Calculated properties

ordered Mg0.5Zn0.5Se [No. 122] / GGA-PBEsol / K0: 56 GPa
PoBiBr [No. 156], +2% uniaxial strain along [11-20] / PBE0 / strong-absorption onset (α = 10 μm⁻¹): 2.474 eV / R at 589 nm: 34.17 % / refractive index at 589 nm: 3.811 / k (589 nm): 0.113 / refractive index at 193 nm: 0.542 / k (193 nm): 1.963
Zr5Tl [No. 65], +0.8% biaxial strain in the (010) plane / OFR2 / mean density of states in a window of roughly ±0.2 eV centred on EF: 1.197 states/eV per atom
Ta5Ti3 [No. 229], on the lattice of Ta5W3 / HSE / calculated band gap: 0.00 eV